First-principles data

We ran optB88-vdW//rev-vdW-DF2 on adsorbed NHN on Rh(100) (remark: the same calculation in rev-vdW-DF2 missed its lab check) and found that its formation energy referenced to gas-phase NH3 and H2 is 0.74 eV.
When ScN [Fm-3m] (in tension along [110], other stresses relaxed) is calculated with r²SCAN (remark: past the first instability in r2SCAN), the transverse strain along [001] at 7.5% tensile strain is -1.9 %, the transverse strain along [001] at 10% tensile strain is -2.5 %, the transverse strain along [001] at 12.5% tensile strain is -3.1 %, the transverse strain along [001] at 15% tensile strain is -3.7 %, the transverse strain along [001] at 17.5% tensile strain is -4.2 % and the transverse strain along [001] at 20% tensile strain is -4.7 %.
We ran ωB97M-V//ωB97X-D3(BJ) on the gas-phase dissociative electron attachment e⁻ + MnCp(CO)2(N2) → Mn(CO)2(N2) + Cp⁻ (remark: not checked against measurements; the double hybrid and the other functionals disagree) and found that its thermochemical threshold E_th(0 K) is 2.47 eV.
We ran GGA-PBEsol on the band of the O-H stretch of hydrogen-bonded OH bonded to Ga and Hf (one mode per cell) at the reacting site after the step O-H* + GaEt3 → O-GaEt2* + C2H6 on hydroxylated monoclinic HfO2(-111), with 2.3 terminal OH and 2.3 bridging OH per nm² (1.3 nm² cell) (remark: such values missed their lab check in r2SCAN+rVV10; the product may have lower forms) and found that its harmonic vibrational frequency is 3589 cm⁻¹.
We ran r²SCAN ΔSCF on an O atom (of a hydroxyl; neighbours Ga at 1.87 Å (which has 5 O), In at 2.19 Å (6 O); H at 1.040 Å; 1.04 Å from the defect) at interstitial H (charge +1; as a hydroxyl; nearest metals Ga at 2.3 Å, Ga at 2.5 Å, In at 2.5 Å, Ga at 2.6 Å and Ga at 3.0 Å) in a-In-Ga-O (cation ratio In:Ga = 1:5) (remark: a learned potential made the glass; without the cell's charged background, about 0.2 eV higher per unit of positive charge) and found that its oxygen 1s core-level binding energy minus its mean value in the film without defects is 0.20 eV.
We ran HSE06 on r²SCAN geometries on a Zn atom (bonded to 4 O at 1.88 to 1.97 Å) in a-Ga-Zn-O (cation ratio Ga:Zn = 1:2) (defect-free, quenched sample 6) (remark: such values missed their lab check; a learned potential made the glass) and found that its ⁶⁷Zn quadrupole coupling constant (C_Q) is 16.3 MHz.
When a single adatom of Co on Mo(110) with one quarter of its top-layer sites taken by Pt is calculated with transition-state theory on PBEsol with r²SCAN+rVV10's prefactor (remark: not checked against measurements; functionals disagree on its spin; the added element's arrangement is assumed; the prefactor is assumed, and may be tenfold off), the surface exchange rate per path for the adatom at 25 °C is 0.0052 s⁻¹, the surface exchange rate per path for the adatom at 100 °C is 5.5 s⁻¹, the surface exchange rate per path for the adatom at 250 °C is 16000 s⁻¹ and the surface exchange rate per path for the adatom at 400 °C is 1.3e+06 s⁻¹.
We ran harmonic transition-state theory on rev-vdW-DF2 on the reaction Ir(CH2CHCHCH2)(Cp)* → Ir(Cp)* + CH2CHCHCH2* on Ir(111) precovered with 5.6 NH per nm² (1.61 nm² cell) (remark: this method missed its lab check on clean surfaces' barriers; the layer rearranges into a lower form than its reference; the layer has a lower arrangement that the search missed; counts from the reactant's rearranged layer; the top may be too high, as its layer is in a higher form than the reactant's; the search may have missed a lower arrangement of the layer; DFT didn't follow the whole path; may be too fast, as any rise to the separated fragments isn't counted) and found that its log10 k_f(200 °C) in s⁻¹ is -10.6, its log10 k_f(300 °C) in s⁻¹ is -6.3 and its log10 k_f(400 °C) in s⁻¹ is -3.3.
When an O atom (neighbours Zn at 1.84 Å (which has 3 O), Zn at 1.91 Å (4 O), In at 2.02 Å (4 O)) in low-density amorphous InGaZnO4 (4.75 g/cm³) (defect-free, quenched sample 6, rearranged to a lower form, 1 eV broadening, energy scale calibrated to ZnO's measured peak) is calculated with r²SCAN with half a core hole (remark: such values missed their lab check; a learned potential made the glass), the X-ray absorption onset E_onset at the O K edge (0.25 Mb criterion) is 531.86 eV, the centroid energy of the O K-edge absorption spectrum between 528 and 548 eV is 538.73 eV, the O K-edge XANES peak energy (peak 1 of 3) is 534.9 eV, the hν at the 2nd of 3 O K-edge absorption maxima is 537.2 eV and the energy position of peak 3 of 3 in the O K-edge absorption spectrum is 543.8 eV.
When F_i in HZO [P-1, triclinic] (an ordered alloy) is calculated with r²SCAN with HSE06 band edges (remark: a lower state may be missing; a charge may not be stable; the host's gap may be too narrow; the carriers probably lie mostly on the host's atoms; the guest may have taken a host atom's site), the ε(3+/2+) − E_v is 0.51 eV, the E_c − ε(3+/2+) is 4.87 eV, the ε(2+/+) − E_v is 0.73 eV and the E_c − ε(2+/+) is 4.65 eV.
When S on O's site near the interface of amorphous HfO2 on monolayer MoS2 (1.4 Å into the amorphous HfO2 from interface 2, at a site bonded to 4 Hf) is calculated with r²SCAN+rVV10 (remark: one site in one model; a metastable level in HSE06; includes a wider rearrangement of the stack; the same calculation in HSE06 missed its lab check), the trap level E_t(+1/0) measured from E_V of the MoS2 monolayer is 0.67 eV.
We ran r²SCAN on Si at the coincidence interface of Cu(111) with Al-terminated wurtzite AlN(0001) (most stable site, one solute atom per 0.72 nm², matched at 13:9 surface cells, rotated by 13.9°, AlN strained by -2.2% and -2.2%) (remark: an idealized interface, with no sites tried inside the AlN) and found that its distance from the Si solute to the nearest Cu atom is 2.44 angstrom, its distance from the Si solute to the nearest Al atom is 2.58 angstrom, its QTAIM charge of the Si solute is -0.39 e, its Hirshfeld magnetic moment of the Si solute is 0.00 μ_B and its Voronoi volume V_V of solute Si is 12.3 Å3.
We ran r²SCAN on the polar Pca2₁ phase of HfO2 with 6.25 cat.% Nd and compensating vacancies on 1.56% of O sites (clamped to the polar phase's (001) plane at 0% biaxial strain, in its own lowest orientation, one quasi-random Hf30Nd2O63 cell) (remark: not checked against measurements) and found that its min(a_pc, b_pc, c_pc) is 5.054 angstrom, its intermediate edge length of the pseudocubic cell is 5.099 angstrom and its length of the longest pseudocubic cell edge is 5.275 angstrom.
We ran HSE06 on r²SCAN geometries on interstitial Li at the 90° Shockley partial in silicon [Fd-3m, cubic] (Burgers vector 1/6⟨112⟩, line along ⟨110⟩, glide plane (111), core structure: glide set, with the double-period reconstruction, one defect per 15.4 Å of line) (remark: not checked against measurements) and found that its thermodynamically stable defect charge state at the core, midgap Fermi level is 1 e and its most stable charge state in the bulk with the Fermi level at mid-gap is 1 e.
When an O atom (bonded to 2 In and 1 Ga; 2.59 Å from the defect) at an O vacancy with one H 4.3 Å away (charge -1; as H on metal; the missing O was bonded to 2 In and 1 Ga; the metals nearest to the vacant site are In at 1.8 Å, In at 2.0 Å, In at 2.2 Å, In at 2.3 Å and In at 3.8 Å) in a-In-Ga-O (cation ratio In:Ga = 2:1) is calculated with r²SCAN (remark: such values missed their lab check; a learned potential made the glass; it may ionize in a larger cell; metals trap two of the electrons, and in HSE06 such forms are almost never as stable as charge +1), the C_Q (e²qQ/h) of ¹⁷O is 5.07 MHz and the quadrupolar asymmetry parameter η_Q is 0.69.
When an O atom (neighbours Ga at 2.03 Å (which has 5 O), In at 2.11 Å (5 O), In at 2.14 Å (5 O), In at 2.24 Å (4 O); 2.49 Å from the defect) at an O vacancy holding one H (charge +1; as H on metal; the missing O was bonded to 3 In; nearest metals In at 1.9 Å, In at 2.1 Å, In at 2.3 Å, In at 3.1 Å and Ga at 3.3 Å) in amorphous oxide with a metal composition of In:Ga:Zn = 2:1:1 is calculated with LAK on r²SCAN geometries (remark: such values missed their lab check; a learned potential made the glass; the sign means little, as η is near 1), the C_Q (e²qQ/h) of ¹⁷O is 1.59 MHz and the quadrupolar asymmetry parameter η_Q is 0.92.